With PBEsol, we obtain for neutral Au on the Rh site in intermetallic Y3Rh2AuIn3 (P31m) (27-atom cell, from the pure elements) a formation energy of -0.36 eV.

With MS2, we obtain for tungsten diarsenide (C2/m) a density of states within about 0.4 eV of the Fermi level of 0.397 states/eV per atom.

Calculations on a neutral N monovacancy (site 5 of 5) in Nb3Mo3CN5 (P3m1) (48-atom cell, from the pure elements) with r2SCAN yield a formation energy of 2.06 eV.

Calculations on Cd substituting for Y in perovskite YGaO3 (Pnma) (1 in 8) with LDA yield a calculated widest gap near the Fermi level of 3.549 eV and a calculated gap between filled and empty levels of 0.000 eV.

With PBEsol, we obtain for Be2Zn2TeS3 (Cm) a bulk modulus of 74 GPa.

With HSE06, we obtain for GeCSi6 (Cmm2) (remark: doubtful: it includes the strain energy of another functional's geometry) an energy of mixing from GeSi3 and CSi3 in the Cmme structure of -98.36 meV/atom.

Calculations on neutral Ir on the Ag site in intermetallic Ru6IrAg (P4/mmm) (32-atom cell) with r2SCAN yield a density of states within about 0.4 eV of the Fermi level of 1.080 states/eV per atom.

With r2SCAN, we obtain for Sn incorporated on the Ge sublattice in copper germanium sulfide (Imm2) (1 in 5) a density of states within about 0.4 eV of the Fermi level of 0.104 states/eV per atom.

With PBEsol+D3(BJ), we obtain for the (110) surface of PbBrI (Pnma) (10.0 Å film) an electron affinity of 3.25 eV.

With r²SCAN+SOC, we obtain for HfTi3Si4 (Pmc21) a density of states within about 0.4 eV of the Fermi level of 0.351 states/eV per atom.

With PBEsol, we obtain for LiSnBr3 (lithium tin bromide) (R3c) a lattice constant a of 7.190 Å, a lattice constant c of 18.96 Å, a density of 4.288 g/cm³, a mean distance to the nearest neighbour of 2.703 Å and a shortest distance between two atoms of 2.666 Å.

With HSE06, we obtain for the (10-10) face of Zr3Ti3Ge2Si (P-62m) (18.2 Å film) a work function of 3.46 eV.